Computed values

clean Ge(100)-p(2×2) buckled-dimer surface after addition of 1.6 HF per nm², recoil ejection of H from the surface, PKA: H with 1 H–Ge bond to the surface, depth from topmost atom: 0.15 Å, direction: outward normal, cell: 1.28 nm², temperature: 0 K | RPBE on r2SCAN geometries (remark: the same calculation in r2SCAN missed its lab check on differences between elements' cohesive energies) | neutral H removal energy at frozen geometry: 2.91 eV